First-principles data

* uncovered (110) face of tungsten, surface W atom (bonded to H and 10 W; level with the adsorbate-free surface's top heavy atom) beside intact adsorbed Ta(NMe2)5, areal coverage of 0.88 per square nanometer: r2SCAN ΔSCF on r2SCAN+rVV10 geometries (remark: its lab check passed, but had no case like this; partly dissociated, with a bond stretched by over 18%; at best metastable, as a reacted form is lower) W 4f7/2 core-level binding energy relative to EF (calibrated against one experimental peak) 31.12 eV, ΔBE(W 4f7/2) vs. the substrate peak -0.27 eV, W 4f7/2 CLS in the initial-state approximation, relative to the substrate peak -0.11 eV, screening component of the substrate-referenced tungsten 4f7/2 binding-energy shift -0.16 eV